DFT results

HSE06 predicts that monoclinic BiCdS2I [C2/m] (constrained to the MgBiS2I lattice) has a theoretical band gap of 2.39 eV.
PET-MAD-S 1.6 (machine-learned potential) gives α-NaFeO2-type HfSrN2 (remark: without LO-TO splitting) a highest zone-center phonon of 621 cm-1.
r²SCAN predicts that trigonal NbTiZrN3 [P3m1] has a formation energy of -1.65 eV/atom.
r²SCAN predicts that cubic Al2Sc6O [Fm-3m] (remark: without LO-TO splitting) has a highest zone-center phonon of 436 cm-1.
AM05 predicts that CaAu4P2 [R-3m] has a volume of 18.2 Å³/atom.
MACE-MPA-0 (machine-learned potential) gives orthorhombic InCa2PN4 [Pmn21] a formation energy of -0.75 eV/atom.
BLYP predicts that monoclinic NiCoIr2 [C2/m] (ε_[100] = +1.5%, uniaxial) has a theoretical band gap of 0.00 eV.
LDA predicts that trigonal TiSi5C6 [P3m1] has a volume of 10.6 Å³/atom.
r²SCAN gives tetragonal PdMoTa2 [P4/mmm] a lattice constant a of 3.251 Å, a lattice constant c of 6.276 Å, a density of 14.12 g/cm³ and a mean distance to the nearest neighbour of 2.764 Å.
LDA gives VPt2Ga [Fm-3m] a lowest optical phonon at the zone centre (negative if imaginary) of 38.00 cm⁻¹.
PBEsol predicts that tetragonal Ru2ZrSi2 [I4/mmm] has a resistivity times mean free path, ρλ (in the basal plane) of 15.46 10⁻¹⁶ Ω m², a resistivity times mean free path, ρλ (along c) of 9.989 10⁻¹⁶ Ω m², a Poisson's ratio (Hill average) of 0.318, a longitudinal speed of sound in a polycrystal of 6.451 km/s, a transverse speed of sound in a polycrystal of 3.331 km/s and an elastic Debye temperature of 447.2 K.
HSE06 gives rhombohedral Al3VZr2 [R-3m] (ε_[0001] = +2.4%, uniaxial) a magnetic moment of 0.29 μB/atom.
PBEsol+DMFT predicts that orthorhombic GaV2ZrN [Cmcm] has a theoretical band gap of 0.00 eV.
r2SCAN-L gives orthorhombic Pt2Re [Cmcm] a volume of 15.2 Å³/atom.
r2SCANh gives rhombohedral CsClF2 [R-3m] a theoretical band gap of 5.09 eV.
PET-MAD-S 1.6 (machine-learned potential) predicts that tetragonal Ca2RbCsP2 [P4mm] has an elastic constant C44 of 5.40 GPa, a Poisson's ratio (Hill average) of 0.306, a longitudinal speed of sound in a polycrystal of 3.568 km/s, a transverse speed of sound in a polycrystal of 1.885 km/s and an elastic Debye temperature of 193.9 K.
PBEsol gives RbSnAs [P3m1] an elastic constant C13 of 15.60 GPa, an elastic constant C33 of 39.41 GPa, an elastic constant C44 of 14.20 GPa, a Poisson's ratio (Hill average) of 0.265, a longitudinal speed of sound in a polycrystal of 3.165 km/s and a transverse speed of sound in a polycrystal of 1.789 km/s.
PBEsol gives orthorhombic Ta2Hf2C3N [Pmmm] a lattice constant a of 3.194 Å, a lattice constant b of 4.466 Å, a lattice constant c of 6.402 Å, a density of 13.98 g/cm³ and a mean distance to the nearest neighbour of 2.217 Å.
rVV10 gives monoclinic C6Br4O6Ru2 [C2/m] a volume of 19.3 Å³/atom.
PBEsol predicts that tetragonal Al2Ni5Co [I4/mmm] has a formation energy of -0.39 eV/atom.
WC predicts that A15 AuZr3 (remark: doubtful: it includes the strain energy of another functional's geometry) has a formation energy of -0.40 eV/atom.
PBEsol gives tetragonal Ga2Au2Ba [I4/mmm] (remark: without LO-TO splitting) a highest zone-center phonon of 166 cm-1.
r²SCAN predicts that tetragonal AlGa4N5 [I-4] has a lowest optical phonon at the zone centre (negative if imaginary) of 198.3 cm⁻¹, a mean lattice thermal conductivity at 300 K of 114.2 W/(m K), a lattice thermal conductivity across the c axis at 300 K of 117.0 W/(m K), a lattice thermal conductivity along the c axis at 300 K of 108.7 W/(m K) and a mean lattice thermal conductivity at 300 K with a single isotope of each element of 122.7 W/(m K).
PBEsol gives monoclinic AlCuSSe [Cc] a hole mass (harmonic mean over directions) of 0.450 m_e, a shear modulus (Hill average) of 32.78 GPa, a Young's modulus (Hill average) of 86.74 GPa, a highest zone-centre vibration of the computed cell of 424.0 cm⁻¹, a Poisson's ratio (Hill average) of 0.323 and a longitudinal speed of sound in a polycrystal of 5.417 km/s.